Calculated properties

compound	symmetry	case	theory	result
Th3SiBi2	Fddd	gap: HSE06, wavelength: 193, period: 100, width: 30, height: 150	r²SCAN, with independent particles	film's refractive index n at 193 nm 1.09; film's extinction coefficient k at 193 nm 2.60
CaLa2TiO6	P21/c	-	fully quasi-harmonic phonons in HSE06 (with r²SCAN's k-mesh correction)	mean linear thermal expansion at 300 K in the full quasi-harmonic approximation by HSE06 9.5 10⁻⁶/K
sodium orthostannate	P-1	(011) facet	DFT-r2SCAN	surface energy 0.5 J/m²
Cu2TiTe3	C2/m	ion: Cu, by: vacancy, directions: 1	a learned potential (on structures that it relaxed and DFT didn't)	migration barrier for Cu by vacancies along the easiest path, by a learned potential 0.53 eV
ScCoGa3	Pnma	start: r²SCAN	G0W0 from r²SCAN	lifetime of electrons at 2 eV by G0W0 5.9 fs; inelastic mean free path of electrons at 2 eV by G0W0 1.01 nm; lifetime of holes at 2 eV by G0W0 3.4 fs; inelastic mean free path of holes at 2 eV by G0W0 0.4 nm; inelastic mean free path of electrons at 5 eV by G0W0 0.6 nm
MgAgAs-type hafnium nickel stannide	-	-	DFT-r2SCAN	bulk modulus 138 GPa
Hf4NiAs	I422	-	Meep, on r²SCAN	contrast of the mask's dense lines 96.6 %; mask's difference in best focus between two pitches 5.6 nm
AgCuZnGeTe4	I-4	-	DFT-r2SCAN	shear modulus 20 GPa; Young's modulus 54 GPa
K2HgSnTe4	I-42m	-	DFT-HSE06	lattice thermal conductivity in its best direction at 300 K by the Boltzmann equation in HSE06 1.07 W/(m K)
InVO4	Cmcm	(010) surface	DFT-r2SCAN	surface energy 0.9 J/m²
Cu2B2Te3Se	C2	-	Boltzmann equation in r²SCAN	share of the lattice thermal conductivity that is tunnelling between modes at 300 K by the Boltzmann equation in r2SCAN 1.10 %; ratio of the best direction's lattice thermal conductivity to the worst's at 300 K by the Boltzmann equation in r2SCAN 1.12; lattice thermal conductivity in its worst direction at 300 K by the Boltzmann equation in r2SCAN 7.97 W/(m K); mean width of the phonons, as a share of their frequency, at 300 K by the Boltzmann equation in r2SCAN 0.95 %; mean lattice thermal conductivity in r2SCAN at 300 K 8.58 W/(m K)
Na3Ba2Si2	Cmmm	-	DFT-r2SCAN	spin polarisation of the current, negative for the minority spin 0.00 %; lowest plasma frequency of any direction 1.50 eV; highest plasma frequency of any direction 4.28 eV; resistivity times mean free path 26.9 10⁻¹⁶ Ω m²; resistivity times mean free path, along the best axis 17.0 10⁻¹⁶ Ω m²; resistivity times mean free path, along the worst axis 106.0 10⁻¹⁶ Ω m²